formula	case	theory	remark	result
wet chemical oxidation of the Si-Ge bond in SiGe (cluster model SiH2(GeH3)-GeH3) by aqueous H2O2	microsolvated by 4 additional H2O, etchant at 1 M, multistep oxidative route, not the lowest identified	r²SCAN-D4/SMD//B3LYP-D4	this method missed its lab check; ωB97M-V's barriers for Ge and SiGe are far above those from measured etch rates	Gibbs free energy barrier at 25 °C (largest rise from the reactants or any preceding minimum) 91.9 kJ mol⁻¹
TaO(OH)2–OTaO(OH)2 + H3O⁺(aq) (Ta–O acid hydrolysis, Ta2O5 cluster model)	6 additional explicit water molecules, 1 M etchant, hydrolysis	ωB97M-V/SMD//B3LYP-D4	this method missed its lab check; the metal has fewer neighbors than in many solids, so may react far more easily than its film; the metal may hold too few waters; ωB97M-V's barriers on metals are below measured ones; forms with a further bridge, which can be much lower, were left out	Gibbs free energy barrier at 25 °C (largest rise from the reactants or any preceding minimum) 66.2 kJ mol⁻¹; base-10 logarithm of the per-bond Eyring rate in s⁻¹ at 25 °C and an etchant concentration of 1 mol L⁻¹ 1.2
aqueous Sc(OH)F(H2O)-NHSc(OH)2(H2O) + HF2⁻ reaction (Sc–N cleavage, ScN cluster model)	1 M etchant, 3 more waters treated explicitly, bond from the metal to the incoming group forms first	ωB97M-V/SMD//B3LYP-D4	this method missed its lab check; the metal has fewer neighbors than in many solids, so may react far more easily than its film; the metal may hold too few waters; ωB97M-V's barriers on metals are below measured ones; forms with a further bridge, which can be much lower, were left out	Gibbs free energy barrier at 25 °C (largest rise from the reactants or any preceding minimum) 48.6 kJ mol⁻¹; base-10 logarithm of the per-bond Eyring rate in s⁻¹ at 25 °C and an etchant concentration of 1 mol L⁻¹ 4.3
Si–N bond-breaking reaction in the etching of SiCN by aqueous OH⁻ with N(CH3)4⁺, modeled by the Si(CH2SiH3)(OH)2-NHSiH3 cluster	3 additional explicit water molecules, 1 M preassociated etchant, associative pathway	PBE0-D3(BJ)/SMD//B3LYP-D4	this method missed its lab check; ωB97M-V's Si-N barriers are far below those from measured etch rates	Gibbs free energy barrier at 25 °C (largest rise from the reactants or any preceding minimum) 71.2 kJ mol⁻¹; log10 k (Eyring, per bond, k in s⁻¹, 25 °C, 1 M preassociated etchant) 0.3
the aqueous oxidation of the Si-Si bond of Si(OH)3-SiH2PH2 (a cluster model of phosphorus-doped silicon) by H2O2	3 further explicit waters, etchant at 1 mol/L, multistep oxidation	PBE0-D3(BJ)/SMD//B3LYP-D4	this method missed its lab check	Gibbs free energy barrier at 25 °C (largest rise from the reactants or any preceding minimum) 91.6 kJ mol⁻¹; base-10 logarithm of the per-bond Eyring rate in s⁻¹ at 25 °C and an etchant concentration of 1 mol L⁻¹ -3.3
the aqueous cleavage of the Si-N bond of SiF3-NHSi(CH3)3 (a cluster model of SiCN) by HF2⁻	3 further explicit waters, etchant at 1 mol/L, associative path	ωB97M-V/C-PCM//B3LYP-D4	this method missed its lab check; ωB97M-V's Si-N barriers are far below those from measured etch rates	Gibbs free energy barrier at 25 °C (largest rise from the reactants or any preceding minimum) 35.4 kJ mol⁻¹; base-10 logarithm of the per-bond Eyring rate in s⁻¹ at 25 °C and an etchant concentration of 1 mol L⁻¹ 6.6
Si-O bond breaking by HF(aq) in SiO2 modeled as a Si(OH)2F-OSi(OH)3 cluster	no further explicit waters, etchant at 1 mol/L, associative path	PBE0-D3(BJ)/SMD//B3LYP-D4	this method missed its lab check	Gibbs free energy barrier at 25 °C (largest rise from the reactants or any preceding minimum) 92.3 kJ mol⁻¹; base-10 logarithm of the per-bond Eyring rate in s⁻¹ at 25 °C and an etchant concentration of 1 mol L⁻¹ -3.4
Si-O bond cleavage of cluster Si(C6H5)(OH)2-OSiH3 (modelling a low-k film or a silane monolayer) by aqueous F⁻	3 additional explicit water molecules, 1 M etchant, associative mechanism	LC-ωPBE-D3(BJ)/SMD//B3LYP-D4	this method missed its lab check	Gibbs free energy barrier at 25 °C (largest rise from the reactants or any preceding minimum) 66.6 kJ mol⁻¹; base-10 logarithm of the per-bond Eyring rate in s⁻¹ at 25 °C and an etchant concentration of 1 mol L⁻¹ 1.1
the aqueous cleavage of the Si-O bond of Si(SiH3)3-OH (a cluster model of silicon) by water	3 further explicit waters, in pure water, associative path	ωB97M-V/SMD//B3LYP-D4	this method missed its lab check	Gibbs free energy barrier at 25 °C (largest rise from the reactants or any preceding minimum) 100.8 kJ mol⁻¹; per-bond log10 TST rate (rate in s⁻¹) in water alone at T = 25 °C -4.9
attack of HF(aq) that breaks the Si–N bond of Si(NH2)2(OH)-NHSiH3 (a cluster representing silicon nitride)	4 additional explicit water molecules, 1 M etchant, associative mechanism	ωB97M-V/SMD//B3LYP-D4	this method missed its lab check; probably overstates the barrier, as another protonated group would leave first; ωB97M-V's Si-N barriers are far below those from measured etch rates	Gibbs free energy barrier at 25 °C (largest rise from the reactants or any preceding minimum) 57.1 kJ mol⁻¹; base-10 logarithm of the per-bond Eyring rate in s⁻¹ at 25 °C and an etchant concentration of 1 mol L⁻¹ 2.8
Si-O bond breaking by H3PO4(aq) in SiO2 modeled as a SiF3-OSiH3 cluster	2 additional explicit water molecules, 1 M etchant, associative mechanism	LC-ωPBE-D3(BJ)/SMD//B3LYP-D4	this method missed its lab check	Gibbs free energy barrier at 25 °C (largest rise from the reactants or any preceding minimum) 48.5 kJ mol⁻¹; base-10 logarithm of the per-bond Eyring rate in s⁻¹ at 25 °C and an etchant concentration of 1 mol L⁻¹ 4.3
aqueous In(OH)2(H2O)-PH2 + OH⁻ reaction (In–P cleavage, InP cluster model)	1 further explicit water, etchant at 1 mol/L, a second alternative to the lowest path found, hydrolysis	r²SCAN-D4/SMD//B3LYP-D4	this method missed its lab check; the metal has fewer neighbors than in many solids, so may react far more easily than its film; the metal may hold too few waters; with so few waters the barrier may be far off; ωB97M-V's barriers on metals are below measured ones	Gibbs free energy barrier at 25 °C (largest rise from the reactants or any preceding minimum) 109.3 kJ mol⁻¹
aqueous cleavage of the Si-Si bond of Si(OSiH3)(SiH3)(OH)-SiH3 (a cluster model of silicon with oxygen) by F⁻	plus 3 explicit H2O, etchant conc. 1 M, proceeding associatively on a path other than the lowest found	PBE0-D3(BJ)/SMD//B3LYP-D4	this method missed its lab check; rough, as a constrained structure stands in for a saddle	Gibbs free energy barrier at 25 °C (largest rise from the reactants or any preceding minimum) 48.3 kJ mol⁻¹
the aqueous cleavage of the Si-O bond of Si(OSiH3)(CH3)2-OSiH3 (a cluster model of a low-k organosilicate) by HF2⁻ with NH4⁺	3 further explicit waters, etchant at 1 mol/L, its parts already together, associative path	LC-ωPBE-D3(BJ)/SMD//B3LYP-D4	this method missed its lab check	Gibbs free energy barrier at 25 °C (largest rise from the reactants or any preceding minimum) 82.9 kJ mol⁻¹; log10 k (Eyring, per bond, k in s⁻¹, 25 °C, 1 M preassociated etchant) -1.7
aqueous Ti(OH)3-OTi(OH)3 + OH⁻ reaction (Ti–O cleavage, TiO2 cluster model)	6 additional explicit water molecules, 1 M etchant, hydrolysis	PBE0-D3(BJ)/SMD//B3LYP-D4	this method missed its lab check; the metal has fewer neighbors than in many solids, so may react far more easily than its film; the metal may hold too few waters; ωB97M-V's barriers on metals are below measured ones; forms with a further bridge, which can be much lower, were left out	Gibbs free energy barrier at 25 °C (largest rise from the reactants or any preceding minimum) 44.0 kJ mol⁻¹; base-10 logarithm of the per-bond Eyring rate in s⁻¹ at 25 °C and an etchant concentration of 1 mol L⁻¹ 5.1
aqueous cleavage of the Si-C bond of Si(OH)F2-CH2SiH3 (a cluster model of SiC or SiCO) by water (helped by NH3)	3 additional explicit water molecules, 1 M etchant, associative mechanism	r²SCAN-D4/SMD//B3LYP-D4	this method missed its lab check	Gibbs free energy barrier at 25 °C (largest rise from the reactants or any preceding minimum) 127.2 kJ mol⁻¹; base-10 logarithm of the per-bond Eyring rate in s⁻¹ at 25 °C and an etchant concentration of 1 mol L⁻¹ -9.5
aqueous oxidation of the Si-Si bond of SiH2-SiH2 in the ring SiH2(SiH2)5 (a cluster model of amorphous silicon) by H2O2	microsolvated by 3 additional H2O, etchant at 1 M, multistep oxidative route, not the lowest identified	PBE0-D3(BJ)/SMD//B3LYP-D4	this method missed its lab check	Gibbs free energy barrier at 25 °C (largest rise from the reactants or any preceding minimum) 117.4 kJ mol⁻¹
the aqueous cleavage of the Ge-Si bond of GeH2(SiH3)-SiH3 (a cluster model of SiGe) by HF2⁻	6 further explicit waters, etchant at 1 mol/L, direct path with no adduct	ωB97M-V/C-PCM//B3LYP-D4	this method missed its lab check; ωB97M-V's barriers for Ge and SiGe are far above those from measured etch rates	Gibbs free energy barrier at 25 °C (largest rise from the reactants or any preceding minimum) 168.4 kJ mol⁻¹; base-10 logarithm of the per-bond Eyring rate in s⁻¹ at 25 °C and an etchant concentration of 1 mol L⁻¹ -16.7
the aqueous cleavage of the Si-O bond of Si(CH=CH2)(CH3)2-OSiH3 (a cluster model of a silylated oxide or low-k film) by F⁻	3 further explicit waters, etchant at 1 mol/L, associative path	LC-ωPBE-D3(BJ)/SMD//B3LYP-D4	this method missed its lab check	Gibbs free energy barrier at 25 °C (largest rise from the reactants or any preceding minimum) 93.2 kJ mol⁻¹; base-10 logarithm of the per-bond Eyring rate in s⁻¹ at 25 °C and an etchant concentration of 1 mol L⁻¹ -3.5
Si nitride Si-N bond cleavage by H2F3⁻ (Si(NH2)(OH)2-N(SiH3)2 cluster, aqueous phase)	plus 3 explicit H2O, etchant conc. 1 M, proceeding associatively on a path other than the lowest found	ωB97M-V/SMD//B3LYP-D4	this method missed its lab check; ωB97M-V's Si-N barriers are far below those from measured etch rates	Gibbs free energy barrier at 25 °C (largest rise from the reactants or any preceding minimum) 32.5 kJ mol⁻¹
the aqueous cleavage of the Si-C bond of SiF3-CH2SiH3 (a cluster model of SiC or SiCO) by water (helped by NH3)	3 further explicit waters, etchant at 1 mol/L, associative path	ωB97M-V/C-PCM//B3LYP-D4	this method missed its lab check	Gibbs free energy barrier at 25 °C (largest rise from the reactants or any preceding minimum) 132.6 kJ mol⁻¹; base-10 logarithm of the per-bond Eyring rate in s⁻¹ at 25 °C and an etchant concentration of 1 mol L⁻¹ -10.4
aqueous cleavage of the Si-O bond of Si(CH3)2-O in the ring Si(CH3)2O(SiH2O) (a cluster model of a low-k organosilicate) by HF with H3O⁺	3 additional explicit water molecules, 1 M preassociated etchant, direct pathway without an adduct, not the lowest pathway found	LC-ωPBE-D3(BJ)/SMD//B3LYP-D4	this method missed its lab check	Gibbs free energy barrier at 25 °C (largest rise from the reactants or any preceding minimum) 42.9 kJ mol⁻¹
aqueous cleavage of the Ge-Si bond of Ge(OH)2-Si on an edge of a ten-atom cage cut from silicon and capped with H, as on a (100) face, with Si elsewhere (a cluster model of SiGe) by F⁻	3 additional explicit water molecules, 1 M etchant, associative mechanism	ωB97M-V/SMD//B3LYP-D4	this method missed its lab check; ωB97M-V's barriers for Ge and SiGe are far above those from measured etch rates	Gibbs free energy barrier at 25 °C (largest rise from the reactants or any preceding minimum) 117.4 kJ mol⁻¹; base-10 logarithm of the per-bond Eyring rate in s⁻¹ at 25 °C and an etchant concentration of 1 mol L⁻¹ -7.8; decimal logarithm of the second-order Eyring rate coefficient per bond in dm³ mol⁻¹ s⁻¹ at 25 °C and infinite dilution -7.8
Zr-O bond breaking by H3PO4(aq) in ZrO2 modeled as a ZrF3-OZr(OH)3 cluster	3 additional explicit waters, etchant concentration 1 mol L⁻¹, via initial coordination of the entering ligand to the metal, not the lowest route located	ωB97M-V/C-PCM//B3LYP-D4	this method missed its lab check; the metal has fewer neighbors than in many solids, so may react far more easily than its film; the metal may hold too few waters; ωB97M-V's barriers on metals are below measured ones; forms with a further bridge, which can be much lower, were left out	Gibbs free energy barrier at 25 °C (largest rise from the reactants or any preceding minimum) 67.2 kJ mol⁻¹